Computed values

With MACE-MPA-0 (machine-learned potential), we obtain for the (010) face of orthorhombic Cu₂GeTe₃ (Imm2) (t_film = 6.3 Å) an E_surf of 0.23 J m⁻².
With PET-OMAD-S (machine-learned potential), we obtain for Ir4CuAl3 (Fmmm) a V/N of 13.2 Å3/atom.
With r²SCAN, we obtain for YAg5Al7 (C2) an a-axis length of 10.69 Å, a unit-cell edge length b of 9.011 Å and a unit-cell parameter c of 5.486 Å.
With GW (G₀W₀@r2SCAN), we obtain for the point defect Se_S in rhombohedral BaMgS₂O₈ (R-3) (on 1 of 8 sublattice sites) a calculated maximum gap around the Fermi energy of 8.690 eV and a calculated gap between the highest occupied and lowest unoccupied levels of 8.690 eV.
With r²SCAN, we obtain for the point defect Pt_Ni in tetragonal Fe₂NiGa (P4/mmm) (doped with 25% platinum) a density of electronic states g(E) within roughly 0.4 eV on either side of the Fermi level of 0.596 states/eV per atom, a spin polarisation in the vicinity of the Fermi level of -44.97 %, a total spin magnetic moment of the cell of 22.26 μ_B and a largest on-site spin moment of 2.832 μ_B.
Calculations on Ta2MoGa (P4/mmm) with PET-MAD-S 1.6 (machine-learned potential) yield an E_form of -0.22 eV atom⁻¹.
With mBEEF, we obtain for the (10-10) face of trigonal Sr₃P₂ (P-3m1) (t_film = 17.6 Å) an IP of 3.73 eV.
Calculations on monoclinic CsRbAg₆TeS₃ (Cm) with HSE06 yield an average nearest-neighbor distance around Te (CN = 3) of 2.652 Å and an average nearest-neighbor distance around S (CN = 3) of 2.391 Å.
Calculations on tetragonal FeCo₄Al₃ (P4/mmm) with r²SCAN yield a magnetic moment per atom of 0.68 μ_B/atom.
Calculations on the (100) surface of Hf4ZrC2N3 (C2/m) (9.3 Å film) with HSE06 yield a calculated energy band gap of 0.00 eV.
With r²SCAN, we obtain for Ir substituting for Rh (site 1 of 5) in Rh12CoNi3 (P4/mmm) (4.17% Ir) (remark: doubtful) a density of electronic states g(E) within roughly 0.4 eV on either side of the Fermi level of 1.042 states/eV per atom.
Calculations on the point defect As_Si in cubic Cu₇Si (Fm-3m) (on 1 of 4 sublattice sites) with r2SCAN+SOC (remark: doubtful: it includes the strain energy of another functional's geometry) yield a ΔE_sub of 0.66 eV.
Calculations on the (110) surface of FeNiZn2 (P4/mmm) (3.7 Å film) with r2SCAN+rVV10 yield a work function φ of 4.46 eV.
With PBEsol+SOC, we obtain for Heusler FeCo2Ge (Fm-3m) a density of electronic states g(E) within roughly 0.4 eV on either side of the Fermi level of 1.124 states/eV per atom, a largest on-site spin moment of 2.795 μ_B and a highest atom-resolved orbital moment mL in absolute value of 0.071 μ_B.
Calculations on hexagonal UPdSn (P6₃/mmc) with PBEsol+D3(BJ) yield a magnetic moment per atom of 0.91 μ_B/atom.
Calculations on Ta substituting for Ti in ScTiSi (P4/nmm) (1 in 8) with r²SCAN yield a density of electronic states g(E) within roughly 0.4 eV on either side of the Fermi level of 0.768 states/eV per atom.